SrIr4Sn6 (space group I-42m) was studied in r2SCAN, where its electronic density of states N(EF) with SO coupling equals 0.18 per eV per atom.
CaAu₂Al₂ (space group P4/nmm, No. 129) was studied in r2SCAN, where its electronic density of states N(EF) with SO coupling equals 0.40 per eV per atom.